Simulation summary

formula	space group	case	functional	remark	result
rearranged bare monoclinic HfO2(001) after replacement of 0.9 O/nm² with 2 Br each	-	1.05 nm² slab cell	rev-vdW-DF2//r²SCAN+rVV10	-	shift of the vacuum level from the unmodified surface (against the potential deep in the slab) 0.27 eV
IGZO	P2/m	Si–F defect pair (Si_Ga–F_i), Ga and Zn ordered in rows, charge +1, spin 1/2, about C1 symmetry, nucleus: Ga with 5 O at 1.87 to 2.13 Å, 3.58 Å from the atom with the most spin	r²SCAN on HSE06 geometries	a lower, rearranged state exists; the isotropic part lacks core polarization; in a test radical the isotropic part was over 25% off the all-electron value	isotropic ⁶⁹Ga hyperfine coupling a -33.8 MHz; axial ⁶⁹Ga hyperfine coupling b (A∥ = a + 2b) 3.19 MHz
pristine TiN(100) compared to amorphous Si3N4 bearing NH2 (4.3 nm⁻²) and NH (4.3 nm⁻²)	-	initial uptake of ZrCl4 after the inhibitor butanethiol (100 Pa; a layer with a one-molecule gap in each cell wherever it stays), precursor pressure at the surface 10 Pa	transition-state theory on r²SCAN+rVV10 (no better than guessing on published processes)	this method missed its lab check on sticking probabilities; first steps on ideal surfaces, not a film's selectivity; one patch of a glass that a learned potential made; the slab has a lower form; this approach missed its lab check on selectivity; uptake on Si3N4 may be too high; uptake on TiN(100) is rough	log10 of the uptake rate on TiN(100) over that on Si3N4 (150 °C) -14.3; log10 of the uptake rate on TiN(100) over that on Si3N4 (250 °C) -12.5; log10 of the uptake rate on TiN(100) over that on Si3N4 (350 °C) -11.3
amorphous oxide of In and Ga in the atomic ratio 2:1	-	O atom (bonded to 3 In and 1 Ga; 3.88 Å from the defect) at interstitial H (charge -1; as H on metal; nearest metals In at 1.9 Å, In at 1.9 Å, Ga at 2.5 Å, Ga at 2.6 Å and In at 3.2 Å)	r2SCAN	not checked against measurements; a learned potential made the glass; usually not the lowest form at this charge; includes a lasting rearrangement of the glass; without the cell's charged background, about 0.2 eV higher per unit of positive charge; with the core hole its sign may differ	initial-state O 1s binding-energy shift (relative to its element's mean in the defect-free film) 0.00 eV; initial-state O 1s binding-energy shift (relative to the same atom without the defect) 0.08 eV
molybdenum disilicide	I4/mmm	Ir dopant on a Mo site	r²SCAN + defect scattering theory	not checked against measurements; only the initial slope, as a whole at.% may add far less; may not be converged with the cell's size	residual resistivity in the dilute limit (averaged over directions) 170 μΩ cm per at.%; residual resistivity in the dilute limit (along a) 186 μΩ cm per at.%; residual resistivity in the dilute limit (along c) 137 μΩ cm per at.%
gas-phase dissociation GaCl2(OiPr)⁺ → GaCl(OiPr) + Cl⁺	-	-	ωB97M-V//ωB97X-D3(BJ)	not checked against measurements; the ion is at best metastable	dissociation energy at 0 K 7.56 eV
gas-phase dissociative ionization e⁻ + RuMeF3 → RuMeF2⁺ + F + 2 e⁻	-	-	PBE0-D3(BJ)//ωB97X-D3(BJ)	not checked against measurements; a ground state's spin is unsure	thermochemical threshold energy at 0 K 12.75 eV
clean Si(001)-2x1 with its in-plane lattice constant changed by +1.5%	-	reaction Al (second layer) + Si (top layer) → Al (top layer) + Si (second layer) (direct exchange between the top two layers; the two bonded atoms swap places directly, with no adatom or vacancy to help), in-plane supercell area 2.44 nm²	transition-state theory on r²SCAN+rVV10	not checked against measurements; a bare dimer is flat rather than buckled in some state; on this stretched face a flat dimer may be lower	log10 of the rate constant of crossing the barrier in s⁻¹ (400 °C) 1.2; log10 of the rate constant of crossing the barrier in s⁻¹ (600 °C) 4.1; log10 of the rate constant of crossing the barrier in s⁻¹ (800 °C) 5.9; log10 of the rate constant of crossing the barrier in s⁻¹ (1000 °C) 7.1
2×1-reconstructed clean Ge(001)	-	reaction PH3(g) → PH2* + H* (dissociative adsorption; PH2 goes to the Ge atom and H to the P atom) at the two atoms of one dimer (bare Ge and bare P), in-plane supercell area 2.56 nm²	HSE06-D3(BJ)//r²SCAN+rVV10	r2SCAN+rVV10 missed its lab check on barriers; its electronic state is in doubt; the adsorbed state is at another site	activation barrier (from the adsorbed state) 1.12 eV
the aqueous equilibrium [MoO2(C2H4NO2)(OH)(H2O)] + C2H5NO2 ⇌ [MoO2(C2H4NO2)(C2H5NO2)(OH)] + H2O	-	ligand, in any protonation state: glycinate	ωB97M-V/C-PCM//B3LYP-D4 with no outer waters	not checked against measurements, and ωB97M-V/SMD's mean absolute error on binding constants is 8.1 log units	log10 of the equilibrium constant at 25 °C 5.8
the gas-phase dissociative electron attachment e⁻ + CF3O → CF3⁻ + O	-	parent molecule: trifluoromethoxy radical	r²SCAN-D4//ωB97X-D3(BJ)	not checked against measurements	thermochemical threshold energy at 0 K 2.73 eV
gaseous SiH3(OCH2CF3)	-	-	PBE0-D3(BJ)	-	dipole moment 1.80 D; HOMO energy -8.76 eV; computed HOMO-LUMO gap 8.45 eV; zero-point energy 192.1 kJ/mol; standard entropy at 298 K 374 J/(mol K); harmonic wavenumber of the strongest infrared band 1192 cm-1